Crystal, System, Functional, Remark, Minimum He ion energy to give the threshold recoil [eV], Minimum Ne ion energy to give the threshold recoil [eV], Minimum Ar ion energy to give the threshold recoil [eV], Minimum Kr ion energy to give the threshold recoil [eV], Minimum Xe ion energy to give the threshold recoil [eV], Minimum electron energy to give the threshold recoil [keV]
"hydroxylated m-HfO2 (-111) with 2.3/nm² terminal OH and 2.3/nm² bridging OH, subsequently modified by replacing OH with Cl (3.1/nm²)", "recoil ejection of Hf from the surface, kick along the outward normal to the Hf atom, which has 5 Hf-O and 2 Hf-Cl bonds to the surface and lies 1.83 Å below the highest atom, 1.31 nm² cell at 0 K", r2SCAN molecular dynamics, "not checked against measurements; may be off, as the trajectory didn't conserve energy well; it passes close to another atom; from the kinematics of one elastic head-on hit from behind, so not a sputtering threshold", 230, 54.1, 33.0, 22.7, 20.2, 869